Simulation summary

| Compound | Symmetry | Method | Result |
|---|---|---|---|
| CuPaO₃ | C2/m | DFT-r2SCAN | calculated minimum vertical gap between the valence and conduction bands 1.64 eV |
| CaBe₄SnO₇ | P6₃mc | DFT-HSE06 | calculated minimum vertical gap between the valence and conduction bands 6.50 eV; calculated energy gap including spin-orbit interaction 6.50 eV |
| Ag3ZrO4 | C2/m | DFT-r2SCAN | calculated minimum vertical gap between the valence and conduction bands 0.69 eV |
| BiMn₃(IO₃)(SeO₃)₇ | P1 | DFT-HSE06 | calculated minimum vertical gap between the valence and conduction bands 2.08 eV; calculated density 4.19 g/cm^3; E_hull (compound itself excluded from the hull) 40 meV per atom |
| KAgSc2O4 | P-3m1 | r²SCAN+rVV10 | calculated minimum vertical gap between the valence and conduction bands 3.39 eV |
| CsOH | Pnna | DFT-HSE06 | calculated minimum vertical gap between the valence and conduction bands 4.08 eV; calculated energy gap including spin-orbit interaction 4.08 eV; calculated density 3.82 g/cm^3; E_hull (compound itself excluded from the hull) 42 meV per atom |
| Mg₃Mo₂Se₇ | P312 | HSE06+D3 | calculated minimum vertical gap between the valence and conduction bands 1.44 eV; calculated energy gap including spin-orbit interaction 0.91 eV; calculated density 5.06 g/cm^3; E_hull (compound itself excluded from the hull) 234 meV per atom |
| K₂LiAlAs₂ | P4̄m2 | DFT-HSE06 | calculated minimum vertical gap between the valence and conduction bands 1.26 eV; calculated energy gap including spin-orbit interaction 1.12 eV |
| SrB₂Se₄ | Cccm | DFT-HSE06 | calculated minimum vertical gap between the valence and conduction bands 2.59 eV; calculated energy gap including spin-orbit interaction 2.51 eV |
| strontium nitrate (Sr(NO₃)₂) | Pa3̄ | DFT-HSE06 | calculated minimum vertical gap between the valence and conduction bands 5.88 eV |
| Cs₂Pd₃Se₄ | Fmmm | DFT-HSE06 | calculated minimum vertical gap between the valence and conduction bands 2.14 eV; calculated energy gap including spin-orbit interaction 1.82 eV |
| Cs₂NaY₄CuTa₈O₂₈ | C2 | DFT-HSE06 | calculated minimum vertical gap between the valence and conduction bands 3.20 eV; calculated energy gap including spin-orbit interaction 3.04 eV; calculated density 6.74 g/cm^3; E_hull (compound itself excluded from the hull) 63 meV per atom |